According to TASK, Cu2InGaS4 (I-42m) has a directional harmonic mean hole mass ⟨1/mh*⟩⁻¹ of 0.550 mₑ.